Simulation summary

CH2OH* → CHOH* + H* on Al/Cu-terminated θ-CuAl2(101) | rev-vdW-DF2 | carbon-hydrogen distance in the activated complex (bond being broken): 1.78 Å | ν_imag of the transition state (magnitude, slab frozen): 966 cm⁻¹ | net adsorbate charge at the transition state from Bader analysis: -1.23 e | E_ZPE(TS) − E_ZPE(IS): -0.15 eV